{"compound": "monoclinic zirconium dioxide", "space_group": "#14", "system": "substitutional N impurity at the O site next to a substitutional Nb impurity at the Zr site, charge +1, spin 1/2, on the O site with 3 Zr at a mean 2.09 Å, about C1 symmetry, nucleus: Zr with 6 O at 2.06 to 2.25 Å and 1 N at 2.19 Å, 2.19 Å from the atom with the most spin", "method": "HSE06 hybrid DFT", "remark": "hardly checked against measurements for such a metal; this charge is never the stable one; the isotropic part is numerically unsure by about 3 MHz; the isotropic part lacks core polarization", "a_iso(⁹¹Zr) [MHz]": 11.3}